Within ωB97X-D3(BJ), the product complex of the gas-phase ligand exchange Rh(C2H4)2(acac) + SiH2Cl2 → Rh(C2H4)2Cl + SiH2ClOC(CH3)(CHC(CH3)(O)) (singlet; acac: acetylacetonate) is found to have a ΔS with respect to the free reactants at 298 K and 1 bar of -167.5 J/(mol K), a r_Rh–Cl (extra reactant–reactant bond) of 2.45 angstrom, a Mayer bond order of the additional Rh–Cl bond between the two reactants of 0.43 and a Σq_Hirshfeld (atoms of reactant 1) of 0.27 e.
S on N's site at the threading mixed (a+c) dislocation in AlN (P63mc) (Burgers vector 1/3⟨11-23⟩, line along [0001], glide plane (1-100), lowest core structure found, one defect per 10.0 Å of line) was studied in HSE06 on r²SCAN geometries (remark: not checked against measurements), where its lowest-formation-energy charge state in the dislocation core, EF at midgap equals 0.00 e, its ground-state charge of the defect in bulk material away from the dislocation, EF at the middle of the band gap equals 1 e, its (+1/0) transition level above the bulk valence band maximum for the defect at the dislocation core equals 2.66 eV and its (0/-1) transition level above the bulk valence band maximum for the defect at the dislocation core equals 3.22 eV.
H2O2-mediated W–O bond scission in the WO3 model cluster WO2(OH)-OWO2OH in water without cleavage of the etchant's O–O bond (3 extra explicit H2O, [etchant] = 1 M, incoming ligand coordinates to the metal first) was studied in PBE0-D3(BJ)/SMD//B3LYP-D4 (remark: this method missed its lab check; the change with temperature is unreliable; the metal has fewer neighbors than in many solids, so may react far more easily than its film; the metal may hold too few waters; ωB97M-V's barriers on metals are below measured ones; forms with a further bridge, which can be much lower, were left out), where its log10 of the Eyring rate constant per bond (s⁻¹) at 80 °C and 1 M etchant equals 5.7.
a free-standing Hf0.5Zr0.5O2 slab (parent phase: polar orthorhombic Pca21, orientation: (111), cation layers: 6) (polarization along c, alternating Hf and Zr planes, 1×2 surface cell, 2 × (OH⁻ on +P, H⁺ on −P), 2 Y on Hf sites and 1 O vacancy per 91 Å² cell, dopants in the surface cation layer on the +P side) was studied in r²SCAN+rVV10 (remark: not checked against measurements; includes a lasting rearrangement of the host; sensitive to the arrangement of H), where its change in the vacuum level difference across the slab relative to the undoped slab (positively polarised face minus negatively polarised face) equals -0.23 eV.
SiH4* → SiH3* + H*, Ni/Si-terminated NiSi(111), 1.3 iPr-amd nm⁻² precoverage (1.54 nm² cell, iPr-amd: N,N'-diisopropylacetamidinate) was studied in rev-vdW-DF2 (remark: this method missed its lab check on clean surfaces' barriers; no saddle was found on the path; the clean surface's cell may differ in width; the clean surface's value is doubtful; it binds differently on the clean surface), where its coverage-induced shift of the proposed path's energy maximum (vs. clean surface, gas-phase reference) equals -0.09 eV.
An interstitial magnesium atom in Bi3 Sb1 Te6 (#166) (ordered alloy, elemental reference states for all atomic chemical potentials) was studied in rev-vdW-DF2 with HSE06 band edges (remark: a lower state may be missing; not checked against measurements), where its defect formation energy at mid-gap equals -0.83 eV and its q minimizing the formation energy E_f(q) at EF = Eg/2 above the VBM equals 2 e.
Within binary-encounter-Bethe (BEB) theory on G0W0 levels//ωB97X-D3(BJ), gaseous RhF(NH2) (name: amidofluororhodium) (remark: not checked against measurements; a ground state's spin is unsure) is found to have a σ_max (total electron-impact ionization) of 10.2 Å² and an E(σ_max) for electron-impact ionization of 86 eV.
Within HSE06 ΔSCF on r²SCAN+rVV10 geometries, an O atom (in C4H13HfN2O; bonded to H and Hf, and to Hf of the surface) of the adsorbed product of the step O-Hf(NMe2)3* + H2O → O-Hf(NMe2)2(OH)* + HNMe2 (earlier: Hf(NMe2)4 binds at O-H and loses NMe2 as HNMe2) on monoclinic HfO2(001) hydroxylated to 7.6 bridged OH groups/nm² (θ = 0.95 nm⁻²) (remark: its lab check passed, but had no case like this; the product may have lower forms) is found to have an O 1s core ionization energy (relative to the vacuum level of the surface with no adsorbate, calibrated using one experimental peak) of 536.94 eV and an O 1s chemical shift referenced to the substrate's own O 1s line of 1.63 eV.
The reaction Si-N + HBr → Si-Br + H-N of one molecule with one Si-N bond in Si4O5N2 with an amorphous structure (cleavage of one typical 1.73 Å bond between the attacked Si (bonded to 3 O, 1 N) and N (bonded to 3 Si, at 111° and 117° to the cleaved bond)) was studied in r²SCAN on r²SCAN+rVV10 geometries (remark: the same calculation in r2SCAN+rVV10 missed its lab check on reaction energies; a learned potential made the glass; the attacked bond doesn't fully break), where its energy of reaction from the separated gas molecule and glass, negative when energetically favored equals 2.19 eV.
Within DFT (LDA), the polar Pca2₁ phase of Hf0.5Zr0.5O2 with 3.12 cat.% Mg and 3.12 cat.% W (zero stress, single Hf15Zr15MgWO64 SQS cell, homogeneous polarization switching with polar and spacer layers interchanged) (remark: the same calculation in r2SCAN+rVV10 missed its lab check; another path to the same state is lower; real films switch at far lower fields) is found to have an intrinsic coercive field from max. dE/dP along the path, forward switching of 17.0 MV/cm and an intrinsic switching field from the maximum slope of the energy path, backward of 15.3 MV/cm.
the reaction Si3H8* → SiH3SiH2* + SiH3* on Si-terminated NbSi2(10-12) precovered with 5.2 I per nm² (1.53 nm² cell) was studied in r²SCAN+rVV10//rev-vdW-DF2 (remark: not checked against measurements; an adsorbed state may be short-lived; the layer rearranges into a higher form than its reference, and a lower one may exist), where its surface reaction energy ΔE, each adsorbate in its own cell equals -1.03 eV.
Within transition-state theory on r²SCAN on r²SCAN+rVV10 geometries, one Ar atom in amorphous LaAlO3 (remark: not checked against measurements; a learned potential made the glass; uncertain by an order of magnitude or more; a real film may be far more permeable; in some cells one of the path's saddles is unconfirmed, so the barrier may be too low) is found to have a dilute-gas permeability at 25 °C (log10 of the value in mol/(m s Pa), median of 5 cells) of -75.9, a dilute-gas permeability at 200 °C (log10 of the value in mol/(m s Pa), median of 5 cells) of -53.2 and a dilute-gas permeability at 400 °C (log10 of the value in mol/(m s Pa), median of 5 cells) of -41.7.
B bound to the Ta vacancy in N1 Ta1 (#189) (energetically most favorable Ta site, B adjacent to 2 N) was studied in DFT (r2SCAN), where its q_Bader(B) equals 1.05 e and its volume of the B atom's Bader basin equals 6.1 Å3.
Within RPBE, substitutional bismuth adjacent to substitutional phosphorus in α-Ge (C3v-symmetric defect of charge 0, computed at the measured unit-cell dimensions) is found to have a mean P–Ge distance over 3 neighbors of the defect P atom in a 64-site cell with one k-point of 2.374 angstrom.
a Sb adatom on Ni(100) was studied in RPBE (remark: not checked against measurements), where its Eb of the adatom relative to the free atom (negative = bound) equals -3.975 eV.
The band of the O-H stretch of weakly hydrogen-bonded OH bonded to Si (the 2nd highest in wavenumber of 3 such; one mode per cell) at the reacting site after the step Zr-O-H* + HfCl4 → Zr-O-HfCl3* + HCl (earlier: ZrCl4 binds at O-H and loses Cl as HCl, then H2O replaces the grafted group's Cl with OH, releasing HCl (three times)) on (101) surface of α-cristobalite SiO2 with 4.9 Q³ silanols/nm² (lateral cell size 1.6 nm²) was studied in DFT (PBEsol) (remark: not checked against measurements; the product may have lower forms; rough, from few k-points), where its IIR per cell (in-plane, x + y) equals 500 km/mol.